Simulation summary

Task: estimate the r²SCAN result for Al6GaSc (Cmmm).
Answer: Fermi-level density of states 0.35 per eV per atom

Task: estimate the r2SCAN+U result for SrCoP2O8 (C2/m).
Answer: magnetic moment per atom 0.0 μB per atom